DFT results

Q: What does HSE06 give for Cl substituting for Se (next to 6 Pb) in Pb3Sn2Se2Te3 (R3m) (25% Cl) (remark: doubtful: the k-mesh, or the interpolation on it, may be too coarse)?
A: The theoretical widest gap near the Fermi level is 0.573 eV.